Relaxed structures from a DFT study of MoBr2 adsorbed on Mo(110) precovered with 6.2 Br per nm²

They can include metastable forms and reference structures, such as a clean host or a free molecule. Learned potentials proposed many of the starting structures, and made any amorphous part.

A slab (Br9Mo65), relaxed in rev-vdW-DF2 with the first 32 atoms held:
74
Lattice="10.9074 0 0 -3.6358 10.2836 0 0 0 25" pbc="T T F"
Mo 0 0 6
Mo 2.727 0 6
Mo 5.454 0 6
Mo 8.181 0 6
Mo -0.909 2.571 6
Mo 1.818 2.571 6
Mo 4.545 2.571 6
Mo 7.272 2.571 6
Mo -1.818 5.142 6
Mo 0.909 5.142 6
Mo 3.636 5.142 6
Mo 6.363 5.142 6
Mo -2.727 7.713 6
Mo 0 7.713 6
Mo 2.727 7.713 6
Mo 5.454 7.713 6
Mo 0.909 1.285 8.226
Mo 3.636 1.285 8.226
Mo 6.363 1.285 8.226
Mo 9.089 1.285 8.226
Mo 0 3.856 8.226
Mo 2.727 3.856 8.226
Mo 5.454 3.856 8.226
Mo 8.181 3.856 8.226
Mo -0.909 6.427 8.226
Mo 1.818 6.427 8.226
Mo 4.545 6.427 8.226
Mo 7.272 6.427 8.226
Mo -1.818 8.998 8.226
Mo 0.909 8.998 8.226
Mo 3.636 8.998 8.226
Mo 6.363 8.998 8.226
Mo 8.146 0.024 10.437
Mo 4.529 2.582 10.449
Mo 9.988 2.554 10.421
Mo 6.387 5.134 10.437
Mo 2.74 7.729 10.421
Mo -0.893 10.263 10.438
Mo 5.442 0.003 10.467
Mo 1.822 2.555 10.471
Mo 7.265 2.581 10.468
Mo -1.815 5.141 10.483
Mo 3.653 5.144 10.471
Mo 0.896 5.151 10.453
Mo -2.721 7.708 10.493
Mo 0.002 7.71 10.483
Mo 5.46 7.716 10.475
Mo 7.27 10.277 10.475
Mo 6.329 1.309 12.524
Mo 6.267 9.066 12.531
Mo 0.974 1.216 12.563
Mo 8.193 3.841 12.567
Mo 2.658 3.905 12.602
Mo 4.631 6.389 12.563
Mo 0.928 8.992 12.567
Mo 3.598 1.29 12.732
Mo 9.08 1.306 12.733
Mo -0.022 3.795 12.699
Mo 5.437 3.891 12.732
Mo -0.871 6.4 12.724
Mo 7.268 6.415 12.735
Mo 1.868 6.467 12.7
Mo -1.808 9.006 12.735
Mo 3.613 9.001 12.733
Mo 0.909 5.14 14.581
Br 3.868 3.05 14.729
Br 7.288 8.344 14.748
Br 7.395 0.556 14.768
Br -0.19 1.947 14.778
Br 7.061 4.559 14.797
Br 3.555 7.244 14.778
Br -0.126 9.819 14.796
Br -1.02 6.507 15.382
Br 1.666 4.608 16.915

A slab (Br9Mo65), relaxed in rev-vdW-DF2 with the first 32 atoms held:
74
Lattice="10.9074 0 0 -3.6358 10.2836 0 0 0 25" pbc="T T F"
Mo 0 0 6
Mo 2.727 0 6
Mo 5.454 0 6
Mo 8.181 0 6
Mo -0.909 2.571 6
Mo 1.818 2.571 6
Mo 4.545 2.571 6
Mo 7.272 2.571 6
Mo -1.818 5.142 6
Mo 0.909 5.142 6
Mo 3.636 5.142 6
Mo 6.363 5.142 6
Mo -2.727 7.713 6
Mo 0 7.713 6
Mo 2.727 7.713 6
Mo 5.454 7.713 6
Mo 0.909 1.285 8.226
Mo 3.636 1.285 8.226
Mo 6.363 1.285 8.226
Mo 9.089 1.285 8.226
Mo 0 3.856 8.226
Mo 2.727 3.856 8.226
Mo 5.454 3.856 8.226
Mo 8.181 3.856 8.226
Mo -0.909 6.427 8.226
Mo 1.818 6.427 8.226
Mo 4.545 6.427 8.226
Mo 7.272 6.427 8.226
Mo -1.818 8.998 8.226
Mo 0.909 8.998 8.226
Mo 3.636 8.998 8.226
Mo 6.363 8.998 8.226
Mo -0.903 2.576 10.405
Mo 0.928 5.128 10.435
Mo -2.7 7.694 10.443
Mo 2.724 7.706 10.405
Mo 5.449 0.008 10.466
Mo 1.825 2.571 10.498
Mo 4.538 2.576 10.486
Mo 7.263 2.572 10.465
Mo 3.639 5.135 10.498
Mo 6.362 5.148 10.451
Mo 9.089 5.133 10.462
Mo 0.008 7.716 10.461
Mo 5.467 7.709 10.494
Mo -3.628 10.272 10.494
Mo -0.915 10.282 10.451
Mo 4.547 10.282 10.46
Mo -0.848 6.384 12.486
Mo 0.868 1.29 12.592
Mo 2.662 3.903 12.627
Mo 8.115 3.872 12.57
Mo 4.527 6.465 12.592
Mo 0.872 9.055 12.57
Mo 3.673 1.209 12.707
Mo 6.336 1.304 12.673
Mo 9.097 1.271 12.689
Mo -0.025 3.74 12.696
Mo 5.538 3.847 12.707
Mo 7.297 6.414 12.726
Mo 1.919 6.49 12.695
Mo 6.443 8.941 12.659
Mo -1.798 8.978 12.725
Mo 3.652 8.997 12.691
Mo 4.625 10.229 14.547
Br 3.917 3.015 14.698
Br 1.248 4.903 14.715
Br 1.988 0.398 14.775
Br 9.266 3.18 14.795
Br 5.741 5.706 14.776
Br -1.808 7.063 14.763
Br 1.91 8.2 14.795
Br 6.398 1.262 15.486
Br 6.467 8.926 15.498

A slab (Br9Mo65), relaxed in rev-vdW-DF2 with the first 32 atoms held:
74
Lattice="10.9074 0 0 -3.6358 10.2836 0 0 0 25" pbc="T T F"
Mo 0 0 6
Mo 2.727 0 6
Mo 5.454 0 6
Mo 8.181 0 6
Mo -0.909 2.571 6
Mo 1.818 2.571 6
Mo 4.545 2.571 6
Mo 7.272 2.571 6
Mo -1.818 5.142 6
Mo 0.909 5.142 6
Mo 3.636 5.142 6
Mo 6.363 5.142 6
Mo -2.727 7.713 6
Mo 0 7.713 6
Mo 2.727 7.713 6
Mo 5.454 7.713 6
Mo 0.909 1.285 8.226
Mo 3.636 1.285 8.226
Mo 6.363 1.285 8.226
Mo 9.089 1.285 8.226
Mo 0 3.856 8.226
Mo 2.727 3.856 8.226
Mo 5.454 3.856 8.226
Mo 8.181 3.856 8.226
Mo -0.909 6.427 8.226
Mo 1.818 6.427 8.226
Mo 4.545 6.427 8.226
Mo 7.272 6.427 8.226
Mo -1.818 8.998 8.226
Mo 0.909 8.998 8.226
Mo 3.636 8.998 8.226
Mo 6.363 8.998 8.226
Mo 5.482 0.001 10.417
Mo 8.17 0.006 10.432
Mo 1.798 2.547 10.446
Mo 0.905 5.134 10.415
Mo 3.605 5.171 10.442
Mo 5.448 7.695 10.391
Mo 2.745 7.751 10.424
Mo 4.551 2.564 10.471
Mo 7.274 2.581 10.483
Mo 9.986 2.578 10.469
Mo -1.812 5.135 10.496
Mo 6.378 5.129 10.511
Mo -2.7 7.704 10.502
Mo -0.005 7.718 10.485
Mo -0.917 10.282 10.503
Mo 7.258 10.263 10.456
Mo 9.103 1.336 12.519
Mo 3.757 8.96 12.528
Mo 3.731 1.207 12.582
Mo -0.019 3.909 12.606
Mo 5.344 3.893 12.559
Mo 1.819 6.443 12.584
Mo 7.193 6.495 12.564
Mo 6.346 9.007 12.595
Mo 6.34 1.302 12.712
Mo 2.671 3.769 12.689
Mo 4.54 6.439 12.733
Mo -1.81 9.02 12.666
Mo 0.935 9.071 12.712
Mo 0.939 1.288 12.786
Mo -0.872 6.378 12.755
Mo 8.193 3.842 12.912
Mo 2.427 5.373 14.583
Br 9.826 2.655 14.73
Br 2.648 2.073 14.784
Br 6.309 2.991 14.786
Br 8.263 5.779 14.803
Br -0.404 8.235 14.784
Br -3.425 9.698 14.797
Br 2.743 9.76 14.752
Br 4.607 6.419 15.373
Br 0.856 5.175 16.497

A slab (Br7Mo64), relaxed in rev-vdW-DF2 with the first 32 atoms held:
71
Lattice="10.9074 0 0 -3.6358 10.2836 0 0 0 25" pbc="T T F"
Mo 0 0 6
Mo 2.727 0 6
Mo 5.454 0 6
Mo 8.181 0 6
Mo -0.909 2.571 6
Mo 1.818 2.571 6
Mo 4.545 2.571 6
Mo 7.272 2.571 6
Mo -1.818 5.142 6
Mo 0.909 5.142 6
Mo 3.636 5.142 6
Mo 6.363 5.142 6
Mo -2.727 7.713 6
Mo 0 7.713 6
Mo 2.727 7.713 6
Mo 5.454 7.713 6
Mo 0.909 1.285 8.226
Mo 3.636 1.285 8.226
Mo 6.363 1.285 8.226
Mo 9.089 1.285 8.226
Mo 0 3.856 8.226
Mo 2.727 3.856 8.226
Mo 5.454 3.856 8.226
Mo 8.181 3.856 8.226
Mo -0.909 6.427 8.226
Mo 1.818 6.427 8.226
Mo 4.545 6.427 8.226
Mo 7.272 6.427 8.226
Mo -1.818 8.998 8.226
Mo 0.909 8.998 8.226
Mo 3.636 8.998 8.226
Mo 6.363 8.998 8.226
Mo 0.895 5.152 10.409
Mo 8.165 0.011 10.452
Mo -0.898 2.571 10.451
Mo 1.828 2.564 10.481
Mo 4.533 2.579 10.454
Mo 7.273 2.573 10.475
Mo 3.646 5.135 10.481
Mo 6.377 5.13 10.451
Mo -1.822 5.157 10.471
Mo -0.015 7.712 10.471
Mo 2.731 7.702 10.451
Mo 5.456 7.713 10.481
Mo 8.167 7.722 10.471
Mo -3.635 10.282 10.481
Mo -0.893 10.274 10.451
Mo 1.816 10.281 10.475
Mo 6.32 1.315 12.546
Mo 2.637 3.92 12.539
Mo 0.958 1.231 12.571
Mo 8.222 3.847 12.562
Mo -0.833 6.373 12.562
Mo 4.612 6.4 12.571
Mo 0.931 8.962 12.562
Mo 6.302 9.041 12.571
Mo 3.631 1.28 12.737
Mo 9.098 1.291 12.739
Mo -0.041 3.852 12.66
Mo 5.457 3.863 12.737
Mo 7.264 6.43 12.742
Mo 1.809 6.466 12.661
Mo -1.823 9.005 12.742
Mo 3.633 8.988 12.739
Br 7.438 0.525 14.769
Br -0.128 2.199 14.773
Br 3.759 3.127 14.751
Br 7.137 4.586 14.803
Br 3.339 7.102 14.773
Br 7.42 8.251 14.782
Br -0.126 9.739 14.803
